Calculated properties

Task: estimate the PET-OMat-S (machine-learned potential) result for Co5 Cu2 (P3m1).
Answer: E_form 0.06 eV/atom

Q: What does r2SCAN give for an Os substitutional on Ir (OsIr) (site 2 of 2) in Ir1 Mg3 O6 (R-3) (1 out of 4) (remark: not the ground state)?
A: The theoretical largest eigenvalue gap in the neighborhood of the Fermi level is 0.367 eV and the theoretical energy separation between the highest filled and lowest empty states is 0.000 eV.

Task: estimate the BLYP result for the (110) surface of Pt3 V2 Zn1 (P4/mmm) (thickness t = 3.8 Å) (remark: doubtful: it includes the strain energy of another functional's geometry).
Answer: surface energy per unit area 1.61 J/m^2

Q: What does PBEsol give for Au2 Ti1 Zn2 (Cmcm)?
A: The E_form is -0.31 eV/atom.